Computed values

a-HfO₂ terminated by OH at an areal density of 6.7 nm⁻², band of the Hf-O stretch of OH bonded to two Hf (the higher in wavenumber of 2 such; 2 modes per cell) at the reacting site after the step O-HfCl3* + H2O → O-HfCl2(OH)* + HCl (earlier: HfCl4 binds at O-H and loses Cl as HCl), 1.2 nm² supercell by r2SCAN+rVV10 (remark: not checked against measurements; one small patch, and a learned potential made the glass; the product may have lower forms; less sure, as it couples to atoms that were held) → IR intensity per cell with the field normal to the surface 26 km/mol
α-cristobalite SiO2(101) with 4.9 single silanols per nm², band of the bend of OH bonded to Si (the lower in wavenumber of 2 such; one mode per cell) at the reacting site before the step O-Ru(EtCp)* + N2H4 → O-Ru(NHNH2)* + EtCpH (earlier: Ru(EtCp)(dmpd) binds at O-H and loses dmpd as Hdmpd; dmpd = 2,4-dimethylpentadienyl), 1.6 nm² cell by GGA-PBEsol (remark: not checked against measurements; another conformer than in r2SCAN+rVV10) → IR intensity per cell with the field normal to the surface 8.5 km/mol